At the LAK level, orthorhombic Zr₃Hf₂TiGe₂P [Amm2] (remark: doubtful: it includes the strain energy of another functional's geometry) shows an excess enthalpy over a mechanical mixture of P6̄2m Zr₃Ti₃Ge₂P and P6̄2m Zr₃Hf₃Ge₂P of 7.714 meV/atom.